First-principles data

[HSE03] orthorhombic ZnCd2S3(1 0 0) surface (Pmn21), 8.0 Å slab: ionization potential (IP) = 6.54 eV
[HSE] rhombohedral Hg2Cd3STe4(11-20) surface (R3m), 9.0 Å slab: calculated lowest direct band-gap energy E_dir = 1.807 eV